Calculated properties

- bare RuAl(110), surface Al atom (bonded to 6 Ru and 3 Al, and to 2 C and Ru of the adsorbate; 0.1 Å below the adsorbate-free surface's top heavy atom) beside intact adsorbed tricarbonyl(2,3-dimethylbutadiene)ruthenium, coverage 1.00 per nm²: PBEsol ΔSCF on r2SCAN+rVV10 geometries (remark: its lab check passed, but had no case like this; its calibration, in a metal, may not carry over; at best metastable, as a reacted form is lower) BE(Al 2p3/2) relative to the Fermi edge with single-line experimental calibration 72.39 eV
- reaction Ti(N(CH3)2)(NH3)(Cp)* → Ti(HN(CH3)2)(NH2)(Cp)* on N/Ti-terminated TiN(100): optB88-vdW//rev-vdW-DF2 (remark: the same calculation in rev-vdW-DF2 missed its lab check; further bonds break past the saddle) barrier height from the adsorbed reactant to the transition state 1.06 eV
- dissociation of adsorbed Al(C₂H₅)Cl₂ into Al(C₂H₅)Cl* and Cl* on Al-terminated Al₃Ti(110): rev-vdW-DF2 (remark: this method puts whole depositions too far uphill) reaction energy with each species adsorbed separately 0.21 eV
- wurtzite AlN (space group P63mc), O migration by the interstitial mechanism, path: the lowest for long-range travel within one plane, charge -2: DFT-PBEsol (remark: not checked against measurements) lowest eigenvalue of the saddle-point elastic dipole tensor relative to the orientation-averaged ground state (positive for lattice expansion) -1.4 eV, middle principal value of the elastic dipole difference between the transition state and the orientational average of the ground state, positive for expansion 3.1 eV, highest principal value of the activation elastic dipole tensor (saddle point minus orientation-averaged ground state, positive for expansion) 8.7 eV
- Mo(110) with one threefold-site O atom per two top-layer Mo atoms (2×1 periodicity), N atom (bonded to 2 C and Hf) of intact adsorbed HfCp(NMe2)3, θ = 0.89 nm⁻²: r2SCAN+rVV10 (remark: at best metastable, as a reacted form is lower) length of the shortest nitrogen–carbon bond 1.45 Å, longest N–C bond length 1.46 Å, interatomic distance between bonded N and Hf atoms 2.09 Å, height h above the top non-H atom of the adsorbate-free slab 3.1 Å
- SiHN(C(CH₃)(NCH₃))(CH₃) on Co(0001): optB88-vdW//rev-vdW-DF2 (remark: the same calculation in rev-vdW-DF2 missed its lab check) reaction energy of formation from gaseous CH₄, NH₃, SiH₄ and H₂ 2.18 eV
- the gas-phase dissociative ionization e⁻ + OsBr4 → OsBr3 + Br⁺ + 2 e⁻: CCSD(T)//ωB97X-D3(BJ) (remark: not checked against measurements; a ground state's spin is unsure) thermochemical threshold at 0 K 14.16 eV
- a-InGaZnO₄ obtained at a quenching rate of 270 K ps⁻¹, Ga atom (bonded to 4 O; 3.81 Å from the defect) at interstitial H (charge -1; as H on metal; nearest metals Zn at 1.7 Å, In at 1.9 Å, Ga at 2.9 Å, In at 3.1 Å and Ga at 3.5 Å): DFT-r2SCAN (remark: not checked against measurements; a learned potential made the glass; usually not the lowest form at this charge; includes a lasting rearrangement of the glass; without the cell's charged background, about 0.2 eV higher per unit of positive charge; with the core hole its sign may differ) Ga 1s BE shift (initial state only) vs. mean Ga BE of the defect-free film 0.20 eV, defect-induced initial-state shift in the Ga 1s binding energy of the same atom 0.01 eV
- pyrrole adsorbed on amorphous SiO2 with 4.1 OH per nm², coverage 0.69 per nm², intact: ωB97M-V//r2SCAN+rVV10 (remark: the same calculation in r2SCAN+rVV10 missed its lab check; one small patch, and a learned potential made the glass; the surface is metastable, as it has a lower form) E_ads (negative for stable adsorption) -0.76 eV
- unsupported 4-cation-layer (011) slab cleaved from ferroelectric o-ZrO₂ (Pca21), P along [001], double-sided H₂O adsorption (3 per face) with 1 H⁺ removed at P+ and re-adsorbed at P−, all per 38 Å² cell: one-shot HSE06 on r2SCAN+rVV10 orbitals and geometries (remark: not checked against measurements; some molecules are loosely bound and turn easily; sensitive to the arrangement of H; the k-mesh can miss a band edge) electron affinity from the bulk CBM at the positive polar surface 1.93 eV, bulk-referenced electron affinity (negative polarization face) 1.90 eV
- γ-TiAl(110) (Al termination) with a C₆H₆ adlayer, A = 1.83 nm²: rev-vdW-DF2 work function Φ at 2.2 nm⁻² 3.87 eV, adsorbate Bader charge, averaged over the adlayer, at 2.2 adsorbates/nm² -0.06 e, work function Φ at 2.7 nm⁻² 3.82 eV, adsorbate Bader charge, averaged over the adlayer, at 2.7 adsorbates/nm² -0.05 e
- C at the symmetric [12̄10] tilt grain boundary with (101̄1) boundary plane in hcp Ru, solute in its most stable interstitial site, area per solute 0.66 nm²: DFT-r2SCAN (remark: this method missed its lab check) solute trapping energy relative to an interstitial site in bulk Ru, negative if trapped -0.45 eV
- H/Si(100)-(2×1) (1 ML, one H per dimer atom), C atom (in CH3In; bonded to 3 H and In) of reacted InMe3 (split into CH3In (on Si) and 2 × CH3 (on Si)), θ = 0.85 nm⁻²: r2SCAN on r2SCAN+rVV10 geometries (remark: other products may be lower) initial-state Bader charge of C (no core hole) -0.37 e, q_Bader(C) with the core hole (hole charge included) -1.22 e, Bader electrons gained by the adsorbate upon core-hole creation (overestimates the charge transfer) 0.48
- dual cation-doped m-ZrO₂ (P21/c) with La on 6.25% and Al on 6.25% of cation sites and charge-compensating vacancies on 3.12% of O sites, fully relaxed Zr₂₈La₂Al₂O₆₂ supercell, one special quasi-random structure: DFT (LDA) mean static dielectric constant at fixed strain 19.9, smallest principal component of the clamped static dielectric tensor 17.2, intermediate principal low-frequency dielectric constant at constant strain, ionic plus electronic 20.4, highest principal static relative permittivity at constant strain 22.2
- acetylacetone (enol) adsorbed on chlorinated monoclinic HfO2(-111), with 2.3 terminal Cl and 6.9 bridging Cl per nm², molecularly adsorbed at 0.76 per nm²: rev-vdW-DF2//r2SCAN+rVV10 (remark: not checked against measurements) E_ads (negative for stable adsorption) -0.48 eV
- threefold-coordinated C atom on a top-layer Si site (three C neighbors, one dangling bond) near the polar 4H-SiC/SiO₂ interface in model 4, 0.9 Å into the 4H-SiC from interface 1, the Si face, (0001), of 4H-SiC against SiO2, total charge +1, reaction: C-H + H in a bond of the channel → bare C + H2: r2SCAN + transition-state theory with a kT/h prefactor (remark: one path at one site in one model; the bonds that change differ from those named; the same calculation in HSE06 missed its lab check) base-10 logarithm of the reverse rate constant (s⁻¹) including zero-point energy at 125 °C -0.4, base-10 logarithm of the reverse rate constant (s⁻¹) including zero-point energy at 400 °C 5.3
- Ir(111), with a quarter layer of O in fcc hollows (2×2), Cl atom (bonded to Ir of the surface) of reacted WCl6 (split into Cl5W (on Ir and O) and Cl (on Ir)), coverage 0.98 per nm²: RPBE ΔSCF on r2SCAN+rVV10 geometries (remark: its lab check passed, but had no case like this; other products may be lower) BE(Cl 2p3/2) relative to the Fermi edge with single-line experimental calibration 196.98 eV
- gaseous WF3Cl⁺, doublet, cation of: chlorotrifluorotungsten: ωB97X-D3(BJ) zero-point energy 0.229 eV, lowest harmonic vibrational frequency 118 cm-1, largest harmonic wavenumber 804 cm-1
- gas-phase reaction ZrMe(OMe)3 → Zr(OMe)3 + Me: a collision-limit estimate on r2SCAN-D4//PBE0-D3(BJ) (remark: not checked against measurements) common logarithm of an upper bound on the high-pressure-limit rate constant in s⁻¹ at 200 °C -11.7, common logarithm of an upper bound on the high-pressure-limit rate constant in s⁻¹ at 300 °C -6.4, common logarithm of an upper bound on the high-pressure-limit rate constant in s⁻¹ at 400 °C -2.7
- adsorbed SiCHCH₂ on Al-terminated θ-CuAl₂(001): r2SCAN+rVV10//rev-vdW-DF2 (remark: the same calculation in rev-vdW-DF2 missed its lab check) formation energy relative to CH₄(g), SiH₄(g) and H₂(g) 2.06 eV
- wurtzite AlN with Y on 41.7% of the cation sites, stress-free, one quasi-random Al28Y20N48 cell: DFT-HSE06 (remark: this method missed its lab check) theoretical Eg (counting any defect levels) 3.6 eV
- MoNF₄* → MoNF₃* + F* on the Mo/N-terminated β-Mo₂N(001) surface: rev-vdW-DF2 (remark: this method missed its lab check; the barrier may be too low, as DFT didn't follow the whole path) barrier height from the adsorbed reactant to the transition state 0.29 eV
- interstitial H in amorphous In-Ga-Zn oxide (In:Ga:Zn = 1:4:1), mean over sites, Fermi level at the conduction band minimum, against ½H2: HSE06 (relaxed in HSE06) (remark: a learned potential made the glass; not checked against measurements; some of its traps are shallow in r2SCAN, and may ionise in a larger cell) ΔEf (charge -1) 0.35 eV
- hydroxylated hexagonal La₂O₃(0001) surface with 10.0 OH/nm², reaction O-H* + MoO2Cl2 → O-MoO2Cl* + HCl (first ligand exchange), surface supercell of 1.20 nm²: r2SCAN+rVV10 (remark: not checked against measurements; a more strongly bound state lies off this path; other bonds change too) pre-reaction adsorption energy, negative when bound -2.82 eV
- lithium–tungsten neutral-atom pair in isolation, state: lowest found, energy reference: free atoms: scalar-relativistic ωB97M-V (remark: not checked against measurements; lacks spin-orbit coupling, which matters here) interaction energy at a separation of 1.3 Å 8.087 eV, interaction energy at a separation of 1.4 Å 5.679 eV, interaction energy at a separation of 1.5 Å 4.183 eV, interaction energy at a separation of 1.6 Å 2.707 eV, interaction energy at a separation of 1.8 Å 0.563 eV, interaction energy at a separation of 2 Å -0.644 eV
- the reaction SiN(CH3)2* → N(CH3)2* + Si* on Si-terminated NbSi2(10-12): optB88-vdW//rev-vdW-DF2 (remark: not checked against measurements) reaction energy with each species adsorbed separately -0.24 eV
- gaseous Co(O)H⁻, quartet, anion of: hydridooxocobalt: ωB97X-D3(BJ) R_Co–O 1.674 Å, R_Co–H 1.647 Å, H–Co–O valence angle 180 °
- one Cl atom replacing one O atom in amorphous In-Ga oxide (In:Ga atomic ratio 3:1), at an O site with original In–O bond lengths of 2.06, 2.07 and 2.10 Å, EF at the CBM, referenced to ½Cl₂ and ½O₂: DFT-HSE06 (remark: a learned potential made the glass; not checked against measurements; one site in one model) ΔEf (charge +1) 1.36 eV
- niobium–tellurium neutral-atom pair in isolation, lowest-energy state found, ratio of the interatomic potential to the unscreened nuclear repulsion: scalar-relativistic r2SCAN (remark: not checked against measurements) screening function at r = 1.4 Å 0.00241, screening function at r = 1.5 Å 0.00170, screening function at r = 1.6 Å 0.00115, screening function at r = 1.8 Å 0.000420, screening function at r = 2 Å 1.2e-05, screening function at r = 2.2 Å -0.000200
- a Ge dangling bond (backed by three Ge) near the interface of GeO2 on Ge(001), 0.9 Å into the Ge from interface 1, total charge +1, reaction: Ge-H + H in a bond of the channel → bare Ge + H2: DFT-r2SCAN (remark: one path at one site in one model; an end point may not be fully relaxed; more than one step, with one saddle converged; a lower spin state wasn't relaxed; not checked against measurements) energy at the top of the reaction barrier, taking an isolated uncharged dangling bond plus free H₂ plus a hole at the germanium valence-band top as zero 1.47 eV
- amorphous phase of In-Ga-Zn-O with 4:2:3 cation stoichiometry, In atom (with a share of the trapped electrons; neighbours O at 2.13, 2.14, 2.14 and 2.32 Å; nearest metal Ga at 2.61 Å; 4.18 Å from the defect) at interstitial H (charge -1; as a hydroxyl; nearest metals Zn at 2.3 Å, Ga at 2.3 Å, Zn at 2.6 Å, Zn at 2.7 Å and In at 2.7 Å): r2SCAN ΔSCF (remark: not checked against measurements; a learned potential made the glass; metals trap two of the electrons, and in HSE06 such forms are almost never as stable as charge +1; without the cell's charged background, about 0.2 eV higher per unit of positive charge) In 3d BE shift vs. mean In BE of the defect-free film -0.45 eV
- formation of SiCl₂CH₃* and an adsorbed chlorine atom from SiCl₃CH₃* on silicon-terminated C49-type TiSi₂(021) (Miller indices for a < c < b): r2SCAN+rVV10//rev-vdW-DF2 (remark: not checked against measurements) reaction energy with each species adsorbed separately -1.17 eV